Calculated properties

Calculations on CdGe7P2 in I-4m2 with r²SCAN+rVV10 yield an energy of formation of -0.02 eV/atom.
With r2SCAN meta-GGA, we obtain for AlMnSi in P4/nmm an energy of formation of -0.32 eV/atom.
With r2SCAN meta-GGA, we obtain for Ti2ScN3 in C2/m an energy of formation of -2.02 eV/atom.
With r2SCAN meta-GGA, we obtain for Gd3O3N in P-31m an energy of formation of -2.95 eV/atom.
With r2SCAN meta-GGA, we obtain for W3O8 in Pbam an energy of formation of -2.27 eV/atom. In the lab, W3O8 (phase not stated) shows a formation enthalpy of -2270 kJ/mol.
With r2SCAN meta-GGA, we obtain for YAu2Si2 in P4/nmm an energy of formation of -0.54 eV/atom.
With r2SCAN meta-GGA, we obtain for SmNi2P2 in I4/mmm an energy of formation of -1.08 eV/atom.
Calculations on AgThNaAs2 in P3m1 with r2SCAN meta-GGA yield an energy of formation of -0.88 eV/atom.
With r²SCAN+rVV10, we obtain for SnRb6I8 in R-3 an energy of formation of -1.46 eV/atom.
Calculations on Mo4Ga3Se11 in P321 with HSE06 hybrid DFT yield an energy of formation of -0.74 eV/atom.
With r2SCAN meta-GGA, we obtain for WTaAs2 in P-6m2 an energy of formation of -0.24 eV/atom.
With r2SCAN meta-GGA, we obtain for Al2CoMn in I4/mmm an energy of formation of -0.35 eV/atom.
Calculations on Ir2W5B14 in P21/m with r2SCAN meta-GGA yield an energy of formation of -0.34 eV/atom.
Calculations on MoZrLi2O6 in R3 with r²SCAN+U yield an energy of formation of -2.63 eV/atom.
Calculations on RuSrBa2H6O in P4/mbm with r²SCANh yield an energy of formation of -1.03 eV/atom.
With HSE06 hybrid DFT, we obtain for CrMo3Li4Si4B4P16 in R3m an energy of formation of -0.39 eV/atom.
With r²SCAN+rVV10, we obtain for WSeS in P-6m2 an energy of formation of -0.74 eV/atom.
With r²SCAN+rVV10, we obtain for AlMgSbTe in Pmn21 an energy of formation of -0.58 eV/atom.
With r2SCAN meta-GGA, we obtain for GdMnCu4 in Cmmm an energy of formation of -0.15 eV/atom.
Calculations on GaLuO3 in P63/mmc with r2SCAN meta-GGA yield an energy of formation of -2.97 eV/atom.
With r2SCAN meta-GGA, we obtain for Tc6MoC in P3m1 an energy of formation of 0.03 eV/atom.
Calculations on TiZrIn4Se10 in P1 with r²SCAN+rVV10 yield an energy of formation of -0.89 eV/atom.
With r2SCAN meta-GGA, we obtain for Ti3Cs4SiB4O16 in I-42m an energy of formation of -2.75 eV/atom.
With r2SCAN meta-GGA, we obtain for InKSb3P in Pnma an energy of formation of -0.33 eV/atom.
With r²SCAN+rVV10, we obtain for ZnSe in Amm2 an energy of formation of -0.78 eV/atom. When ZnSe (F-43m) is measured, the formation enthalpy is -163 kJ/mol (298 K).
Calculations on Al4Zn3BeSb4Te4 in Pm with r²SCAN+rVV10 yield an energy of formation of -0.34 eV/atom.
With r²SCAN+rVV10, we obtain for AgLi2Sb in F-43m an energy of formation of -0.49 eV/atom.
With r2SCAN meta-GGA, we obtain for Ge4Mo3N9 in R3m an energy of formation of -0.33 eV/atom.
With r2SCAN meta-GGA, we obtain for Cu2CdGeTe2S2 in C2 an energy of formation of -0.35 eV/atom.
With r2SCAN meta-GGA, we obtain for NiSi3P4 in Pmc21 an energy of formation of -0.29 eV/atom.
Calculations on CuAu-I AlInAs2 with r²SCAN+rVV10 yield an energy of formation of -0.47 eV/atom.
With HSEsol, we obtain for O2F2 in C2 an energy of formation of 0.03 eV/atom.